First-principles data

We ran HSE06 (partly with r2SCAN force constants) + T-matrix and Boltzmann transport on Ru in an interstitial position (Ruᵢ) in Si (neutral defect with 2 unpaired electrons, concentration 1 × 10²⁰ cm⁻³) (remark: the same calculation in r2SCAN missed its lab check; leaves out scattering by the defect's spin or reorientation; from a small supercell, whose images affect the defect strongly) and found that its mean phonon-defect scattering rate (1 THz) is 0.42 ns⁻¹, its mean phonon-defect scattering rate (1.5 THz) is 2.9 ns⁻¹, its mean phonon-defect scattering rate (2 THz) is 16 ns⁻¹, its mean phonon-defect scattering rate (3 THz) is 280 ns⁻¹, its mean phonon-defect scattering rate (4 THz) is 120 ns⁻¹ and its mean phonon-defect scattering rate (6 THz) is 77 ns⁻¹.
When a Cr substitutional on Sn (Cr(Sn)) in cassiterite (SnO₂) (neutral defect with 2 unpaired electrons, concentration 1 × 10²⁰ cm⁻³) is calculated with r2SCAN + T-matrix and Boltzmann transport (remark: this method missed its lab check; leaves out scattering by the defect's spin or reorientation), the mean phonon-defect scattering rate (1.5 THz) is 0.82 ns⁻¹, the mean phonon-defect scattering rate (2 THz) is 2.6 ns⁻¹, the mean phonon-defect scattering rate (3 THz) is 13 ns⁻¹, the mean phonon-defect scattering rate (4 THz) is 42 ns⁻¹, the mean phonon-defect scattering rate (6 THz) is 75 ns⁻¹ and the mean phonon-defect scattering rate (8 THz) is 110 ns⁻¹.